DFT results

According to HSE06 hybrid DFT, LaNi₂Si₂(100) (P4/nmm) (4.0-Å-thick slab) has a density of states within about 0.2 eV of the Fermi energy of 0.356 states/eV per atom.
According to DFT-LDA, Sc₂SbS(101̄0) (R3̄m) (9.9-Å-thick slab) has a density of states within about 0.2 eV of the Fermi energy of 0.597 states/eV per atom.
At the r2SCAN meta-GGA level, Mg₄Rh₂PtAu(101̄0) (R3̄m) (3.8-Å-thick slab) (remark: doubtful) shows a density of states within about 0.2 eV of the Fermi energy of 0.473 states/eV per atom.
At the r2SCAN meta-GGA level, a sheet of VPtS2Se2 (C2/m) (2 layers) shows a density of states within about 0.2 eV of the Fermi energy of 0.282 states/eV per atom, a spin polarization near the Fermi level of 51.24 % and a largest single-site spin moment (m_max) of 1.234 μB.
According to HSE06 hybrid DFT, FeIr₃Ga₂(101) (P4/mmm) (8.5-Å-thick slab) has a density of states within about 0.2 eV of the Fermi energy of 0.234 states/eV per atom, a spin polarization near the Fermi level of -1.52 % and a largest single-site spin moment (m_max) of 3.671 μB.
At the DFT (PBEsol) level, V₅MoMn₄(101) (P4/mmm) (8.5-Å-thick slab) shows a density of states within about 0.2 eV of the Fermi energy of 0.908 states/eV per atom.
At the mBEEF level, ScZrTe(001) (P4/nmm) (7.9-Å-thick slab) shows a density of states within about 0.2 eV of the Fermi energy of 1.465 states/eV per atom.
According to SG4, PdNi₂Sn₄ (C2/m) has a density of states within about 0.2 eV of the Fermi energy of 0.384 states/eV per atom.
At the DFT-LDA level, YNi₂CuGa₄(112̄0) (R3̄m) (8.1-Å-thick slab) (remark: doubtful) shows a density of states within about 0.2 eV of the Fermi energy of 0.455 states/eV per atom.
According to r2SCAN+rVV10, Sc₃PdNi₂(110) (P4/mmm) (4.5-Å-thick slab) has a density of states within about 0.2 eV of the Fermi energy of 0.744 states/eV per atom.
According to DFT (PBEsol), a (110) film of PtCuAl (ca. 8 Å thick, outermost copper exchanged for cobalt) has a density of states within about 0.2 eV of the Fermi energy of 0.868 states/eV per atom, a spin polarization near the Fermi level of -49.74 % and a largest single-site spin moment (m_max) of 1.672 μB.
At the HSE06 hybrid DFT level, Hf₂RuSi₂ (P4/mbm) shows a density of states within about 0.2 eV of the Fermi energy of 0.255 states/eV per atom.
At the r2SCAN meta-GGA level, the (001) surface of Ti3Ge (Cmcm) (9.1 Å film) shows a density of states within about 0.2 eV of the Fermi energy of 1.288 states/eV per atom.
At the r2SCAN+rVV10 level, the (110) surface of WMoAl2 (P4mm) (4.6 Å film) shows a density of states within about 0.2 eV of the Fermi energy of 0.341 states/eV per atom.
According to r2SCAN meta-GGA, ZrNbNiSi₂(001) (C2/m) (8.2-Å-thick slab) has a density of states within about 0.2 eV of the Fermi energy of 0.464 states/eV per atom.
At the DFT (PBEsol) level, WIr₂In(110) (P4/mmm) (12.1-Å-thick slab) shows a density of states within about 0.2 eV of the Fermi energy of 0.576 states/eV per atom.